DFT results

[transition-state theory on r2SCAN+rVV10] dried a-SiO₂ with strained, exposed Si sites and 1.4 free OH/nm², reaction Ru(tmm)(CO)3 → Ru(tmm)(CO)2* + CO (Ru(tmm)(CO)3 = tricarbonyl(trimethylenemethane)ruthenium) at a full inhibitor layer of aniline (bound by aniline → C6H6N* + H*; 1.4 per nm²), less one molecule per cell,, surface cell area 1.45 nm², p = 10 Pa (remark: not checked against measurements; an unconfirmed saddle; one patch of a glass that a learned potential made; the slab has a lower form; with estimated vibrations): log10(net TOF / s⁻¹) at 150 °C, without competing reactions = -15.1, log10(net TOF / s⁻¹) at 250 °C, without competing reactions = -12.4, log10(net TOF / s⁻¹) at 350 °C, without competing reactions = -10.6
[transition-state theory on rev-vdW-DF2//r2SCAN+rVV10] clean ruthenium (0001) surface, reaction Ru(EtCp)2 → C14H17Ru* + H* (by C-H scission; Ru(EtCp)2 = bis(ethylcyclopentadienyl)ruthenium) at a full inhibitor layer of diethyl sulfide (bound by Et2S → C2H5S* + C2H5*; 2.5 per nm²), surface cell area 1.57 nm², p = 10 Pa (remark: not checked against measurements; an unconfirmed saddle; assumes that the H is carried off; the inhibitors move aside, over an unknown barrier; with estimated vibrations): log10(net TOF / s⁻¹) at 150 °C, without competing reactions = -8.9, log10(net TOF / s⁻¹) at 250 °C, without competing reactions = -7.5, log10(net TOF / s⁻¹) at 350 °C, without competing reactions = -6.5
[transition-state theory on r2SCAN+rVV10] amorphous Si₃N₄, surface groups: 4.3 NH₂/nm² + 4.3 NH/nm², reaction [C5H8O2]H* + RuO4 → [C5H8O2]ORuO2(OH)* at a full inhibitor layer of pivalic acid (bound by tBuCOOH + NH2* → C5H9O2* + NH3; 3.4 per nm²), less one molecule per cell,, surface cell area 1.16 nm², p = 10 Pa (remark: not checked against measurements; an unconfirmed saddle; its edge-sharing tetrahedra may be unusually reactive; one patch of a glass that a learned potential made; the slab has a lower form; with estimated vibrations): log10(net TOF / s⁻¹) at 150 °C, without competing reactions = -5.6, log10(net TOF / s⁻¹) at 250 °C, without competing reactions = -4.4, log10(net TOF / s⁻¹) at 350 °C, without competing reactions = -3.7
[transition-state theory on rev-vdW-DF2//r2SCAN+rVV10] amorphous RuO₂ film on Ru(0001) bearing 3.8 OH/nm² (model of the native oxide on Ru), reaction Ru(tmm)(CO)3 → Ru(tmm)(CO)2* + CO* (and then CO leaves to the gas; Ru(tmm)(CO)3 = tricarbonyl(trimethylenemethane)ruthenium), surface cell area 1.57 nm², p = 10 Pa (remark: this method missed its lab check on sticking probabilities; an upper limit; includes a change of the surface's moments; its electronic state is in doubt; one patch of a glass that a learned potential made; the adsorbed molecule has a nearly broken bond): log10(net TOF / s⁻¹) at 150 °C, without competing reactions = -8.7, log10(net TOF / s⁻¹) at 250 °C, without competing reactions = -7.2, log10(net TOF / s⁻¹) at 350 °C, without competing reactions = -6.2, log10(net TOF / s⁻¹) at 450 °C, without competing reactions = -5.5
[transition-state theory on r2SCAN+rVV10] amorphous Al₂O₃ with 7.2 OH per 100 Å² of surface, reaction [C4H10N]* + MoO2Cl2 → Cl* + [C4H10N]MoO2Cl* at a full inhibitor layer of butylamine (bound by BuNH2 + OH* → C4H10N* + H2O; 3.6 per nm²), less one molecule per cell,, surface cell area 1.11 nm², p = 10 Pa (remark: not checked against measurements; an unconfirmed saddle; one patch of a glass that a learned potential made; other bonds change too; the product can fall back, so it assumes a further step that takes 1 s; the slab has a lower form; with estimated vibrations): log10(net TOF / s⁻¹) at 250 °C, without competing reactions = -1.3, log10(net TOF / s⁻¹) at 400 °C, without competing reactions = -1.2, log10(net TOF / s⁻¹) at 550 °C, without competing reactions = -2.9
[transition-state theory on r2SCAN+rVV10] clean tungsten (110) surface, reaction Hf(OtBu)4 → Hf(OtBu)3* + OtBu* (Hf(OtBu)4 = tetrakis(tert-butoxo)hafnium) at a full inhibitor layer of butanethiol (bound by BuSH → C4H9* + S* + ½ H2; 2.7 per nm²), less one molecule per cell,, surface cell area 1.48 nm², p = 10 Pa (remark: not checked against measurements; from a constrained structure, not a true saddle; the inhibitors move aside, over an unknown barrier; the product can fall back, so it assumes a further step that takes 1 s; with estimated vibrations): log10(net TOF / s⁻¹) at 150 °C, without competing reactions = -14.5, log10(net TOF / s⁻¹) at 250 °C, without competing reactions = -15.9, log10(net TOF / s⁻¹) at 350 °C, without competing reactions = -16.8
[transition-state theory on r2SCAN+rVV10] amorphous HfO₂ with 6.7 OH per 100 Å² of surface, reaction Ru(tmm)(CO)3 → Ru(tmm)(CO)2* + CO (Ru(tmm)(CO)3 = tricarbonyl(trimethylenemethane)ruthenium) at a full inhibitor layer of ethanol (bound by EtOH + OH* → C2H5O* + H2O; 5.9 per nm²), less one molecule per cell,, surface cell area 1.19 nm², p = 10 Pa (remark: not checked against measurements; one patch of a glass that a learned potential made; with estimated vibrations): log10(net TOF / s⁻¹) at 150 °C, without competing reactions = -22.7, log10(net TOF / s⁻¹) at 250 °C, without competing reactions = -18.3, log10(net TOF / s⁻¹) at 350 °C, without competing reactions = -15.3
[transition-state theory on optB88-vdW//r2SCAN+rVV10] clean copper (111) surface, reaction Hf(OtBu)4 → Hf(OtBu)3* + OtBu* (Hf(OtBu)4 = tetrakis(tert-butoxo)hafnium) at a full inhibitor layer of ethanol (bound by EtOH → C2H5O* + ½ H2; 4.7 per nm²), less one molecule per cell,, surface cell area 1.48 nm², p = 10 Pa (remark: not checked against measurements; a product has no bond to the surface, and might desorb; includes a rearrangement of the surface; the inhibitors move aside, over an unknown barrier; with estimated vibrations): log10(net TOF / s⁻¹) at 150 °C, without competing reactions = -6.3, log10(net TOF / s⁻¹) at 250 °C, without competing reactions = -6.0, log10(net TOF / s⁻¹) at 350 °C, without competing reactions = -5.8